| compound | space group | case | functional | change in volume [%] |
|---|---|---|---|---|
| Mn3NbZn8 | P3m1 | at 15 GPa | DFT-r2SCAN | -11.14 |